Simulation summary

amorphous indium-zinc oxide (1:1 In:Zn), Zn atom (neighbours O at 1.93, 2.00, 2.01 and 2.05 Å; nearest metal Zn at 3.02 Å), sample 6, generated by quenching, no defect introduced by HSE06 ΔSCF on r2SCAN geometries (remark: not checked against measurements; a learned potential made the glass) => core-level Zn 2p binding-energy shift (relative to its element's mean in the defect-free film) 0.24 eV
amorphous indium-zinc oxide (1:3 In:Zn), Zn atom (with a share of the trapped electrons; neighbours O at 1.96, 2.06 and 2.08 Å; nearest metal Zn at 2.62 Å; 1.84 Å from the defect) at an O vacancy holding one H (charge -1; as H on metal; the missing O was bonded to 1 In and 3 Zn; nearest metals In at 1.5 Å, Zn at 1.8 Å, Zn at 1.9 Å, Zn at 2.2 Å and In at 3.3 Å) by LAK ΔSCF on r2SCAN geometries (remark: not checked against measurements; a learned potential made the glass; it may ionize in a larger cell; metals trap two of the electrons, and in HSE06 such forms are almost never as stable as charge +1; without the cell's charged background, about 0.2 eV higher per unit of positive charge) => core-level Zn 2p binding-energy shift (relative to its element's mean in the defect-free film) 0.09 eV
amorphous In-Zn oxide (In:Zn = 1:5), Zn atom (neighbours O at 1.96, 1.97 and 1.97 Å; H at 1.63 Å; nearest metal Zn at 2.86 Å; 1.63 Å from the defect) at interstitial H (charge -1; as H on metal; nearest metals Zn at 1.6 Å, In at 1.9 Å, Zn at 2.2 Å, Zn at 3.1 Å and In at 3.2 Å) by LAK ΔSCF on r2SCAN geometries (remark: not checked against measurements; a learned potential made the glass; usually not the lowest form at this charge; includes a lasting rearrangement of the glass; without the cell's charged background, about 0.2 eV higher per unit of positive charge) => core-level Zn 2p binding-energy shift (relative to its element's mean in the defect-free film) 0.38 eV
amorphous gallium-zinc oxide (1:1 Ga:Zn), Zn atom (with a share of the trapped electrons; neighbours O at 2.05, 2.14 and 2.26 Å; nearest metal Zn at 2.42 Å; 4.21 Å from the defect) at an O vacancy holding one H (charge -1; as H on metal; the missing O was bonded to 1 Ga and 2 Zn; nearest metals Ga at 1.7 Å, Zn at 2.0 Å, Zn at 2.3 Å, Zn at 2.8 Å and Ga at 3.6 Å) by HSE06 ΔSCF on r2SCAN geometries (remark: not checked against measurements; a learned potential made the glass; it may ionize in a larger cell; metals trap two of the electrons; without the cell's charged background, about 0.2 eV higher per unit of positive charge) => core-level Zn 2p binding-energy shift (relative to its element's mean in the defect-free film) -0.34 eV
low-density amorphous InGaZnO4 (5.24 g/cm³), Zn atom (with a share of the trapped electrons; neighbours O at 1.95, 2.00 and 2.27 Å; nearest metal Ga at 2.35 Å; 2.57 Å from the defect) at interstitial H (charge -1; as a hydroxyl; nearest metals Zn at 2.6 Å, In at 2.7 Å, Ga at 3.4 Å, Ga at 3.5 Å and Zn at 3.6 Å) by r2SCAN ΔSCF (remark: not checked against measurements; a learned potential made the glass; metals trap two of the electrons, and in HSE06 such forms are almost never as stable as charge +1; includes a lasting rearrangement of the glass; without the cell's charged background, about 0.2 eV higher per unit of positive charge) => core-level Zn 2p binding-energy shift (relative to its element's mean in the defect-free film) 0.31 eV